tetragonal Ba2TaIrO6 (P4/mmm), +1.5% biaxial strain in the (001) plane | CHGNet 0.3.0 (machine-learned potential) | strain energy: 4.916 meV atom⁻¹ | average in-plane stress (σxx + σyy)/2 (tensile > 0): 3.774 GPa
hexagonal Ti3Al (trititanium aluminide) (P6_3/mmc), +2.4% shear strain between [0001] and [1-100] | DFT (r2SCAN) | strain energy: 2.035 meV atom⁻¹ | tangential stress: 1.648 GPa